ordered Hf2.5Ti0.5CN2 (C2/m, No. 12) ((001) plane strained biaxially by +1.5%) was studied in DFT (r2SCAN), where its density of states within about 0.4 eV of the Fermi energy equals 0.278 states/eV per atom and its mean in-plane stress (negative in compression) equals 8.661 GPa. Within DFT-PBEsol, Ti2MnPt2CoAl2 (C222, No. 21) (ordered, space group C222) is found to have a density of states within about 0.4 eV of the Fermi energy of 0.614 states/eV per atom, a spin polarization near the Fermi level of -7.66 %, a highest spin moment of any atom of 1.115 μB and an energy difference ΔE with respect to the P-4m2 ordered configuration of 0.856 meV per atom. WTiSn2S8 (C2/m, No. 12) was studied in hybrid DFT (HSE06), where its density of states within about 0.4 eV of the Fermi energy equals 0.286 states/eV per atom. NiSe2 (Pa-3, No. 205) was studied in DFT (LDA), where its density of states within about 0.4 eV of the Fermi energy equals 0.574 states/eV per atom. Within DFT (r2SCAN), CoNiIn12 (I4/mmm) (+1.5% biaxial strain in the (110) plane, other dimensions held) is found to have a density of states within about 0.4 eV of the Fermi energy of 0.549 states/eV per atom and a mean in-plane stress (negative in compression) of 1.747 GPa. MoCrW (P-4m2, No. 115) was studied in DFT-PBEsol, where its density of states within about 0.4 eV of the Fermi energy equals 1.226 states/eV per atom. BaLuP2O8 (P-3m1) (at 4 GPa) was studied in DFT-PBEsol, where its density of states within about 0.4 eV of the Fermi energy equals 0.731 states/eV per atom. BaSr3Cd4Bi4S2 (Amm2) was studied in DFT (r2SCAN), where its density of states within about 0.4 eV of the Fermi energy equals 0.315 states/eV per atom.